First-principles data

When Ag in place of one Ru atom in the top plane of the Ru(10-11) surface is calculated with rev-vdW-DF2, the height of Ag above the clean surface's top atoms is 0.40 Å, the displacement of Ag from the lattice site is 0.42 Å, the distance from Ag to the nearest Ru is 2.72 Å, the Bader charge of Ag is -0.11 e and the largest displacement of a host atom is 0.10 Å.